DFT results

According to DFT (r2SCAN), the oxygen–carbon complex (O$_\text{i}$–C$_\text{i}$) in 4H-CSi (4H polytype, charge -2, on the C site with 4 Si at 1.88 to 1.90 Å) (remark: such values missed their lab check; the frozen core may make Si's shifts 10 to 20% too large) has an initial-state shift in Si 2p core-electron binding energy (ΔCEBE) from its perfect-crystal value, for a single atom 2.0 Å from the defect center of -0.93 eV, an initial-state Si 2p ΔBE referenced to the defect-free host (1 atom, distance to defect center 2.1 Å, algebraic minimum over 2 nonequivalent sites at that distance) of -1.46 eV, an initial-state Si 2p core-level binding energy shift relative to the pristine crystal for an atom 2.1 Å from the defect center (higher value of 2 inequivalent site types at that distance) of -0.92 eV, an initial-state shift in Si 2p core-electron binding energy (ΔCEBE) from its perfect-crystal value, for a single atom 2.3 Å from the defect center of -0.67 eV, an initial-state Si 2p ΔBE referenced to the defect-free host (1 atom, distance to defect center 2.5 Å, algebraic minimum over 2 nonequivalent sites at that distance) of -0.75 eV and an initial-state Si 2p core-level binding energy shift relative to the pristine crystal for an atom 2.5 Å from the defect center (higher value of 2 inequivalent site types at that distance) of -0.65 eV.